Simulation summary

[GGA-PBEsol] (010)-oriented K₂O₅S₂ surface [P2₁/m, #11], 6.1 Å film: surface energy = 0.25 J m-2
[SCAN+rVV10] (0001)-oriented AcAt₃ surface [P6₃/m, #176], 4.9 Å film (remark: doubtful: it includes the strain energy of another functional's geometry): surface energy = 0.19 J m-2
[PET-OMat-S (machine-learned potential)] NbCoP [P-62m], (10-10) surface, 20.8 Å film: surface energy = 2.26 J m-2
[r²SCAN+rVV10] (110)-oriented CoRhTiZn surface [F4̄3m, #216], 8.3 Å film: surface energy = 2.63 J m-2
[HSE] (100)-oriented CaCuGa₂Pt surface [I4̄m2, #119], 8.2 Å film (remark: doubtful: it includes the strain energy of another functional's geometry): surface energy = 0.90 J m-2
[r²SCAN] (100)-oriented Ag₂GeS₃ surface [Imm2, #44], 3.8 Å film: surface energy = 0.23 J m-2
[MACE-MPA-0 (machine-learned potential)] (100)-oriented CaMnNiP₂ surface [I4̄m2, #119], 5.7 Å film: surface energy = 1.37 J m-2
[PET-MAD-S 1.6 (machine-learned potential)] (112̄0)-oriented ordered YTe₀.₅S₀.₅ surface [P6₃/mmc, #194], 8.0 Å film: surface energy = 0.93 J m-2
[HISS+SOC] (112̄0)-oriented Al₅Ga surface [P6̄m2, #187], 7.1 Å film (remark: doubtful: it includes the strain energy of another functional's geometry): surface energy = 0.98 J m-2
[SevenNet-0 (machine-learned potential)] (110)-oriented Co₄Mn surface [I4/m, #87], 11.6 Å film: surface energy = 2.02 J m-2
[mBEEF] KRuO3 [R-3m], (10-11) surface, 17.9 Å film (remark: doubtful: it includes the strain energy of another functional's geometry): surface energy = 0.36 J m-2
[BEEF-vdW] Fe3Ni2 [Pmna], (001) surface, 11.3 Å film (remark: doubtful: it includes the strain energy of another functional's geometry): surface energy = 2.02 J m-2
[HSE] Ta4WMo5 [P4/mmm], (110) surface, 6.8 Å film (remark: doubtful: it includes the strain energy of another functional's geometry): surface energy = 3.27 J m-2
[GGA-PBEsol] (110)-oriented AlCr₅ surface [P4/mmm, #123], 4.1 Å film: surface energy = 2.85 J m-2
[HISS] RbCl2F [Cm], (010) surface, 11.5 Å film (remark: doubtful: it includes the strain energy of another functional's geometry): surface energy = 0.12 J m-2
[HSE] (112̄0)-oriented Sb₂SeY₃ surface [P3̄m1, #164], 4.2 Å film (remark: doubtful: it includes the strain energy of another functional's geometry): surface energy = 0.90 J m-2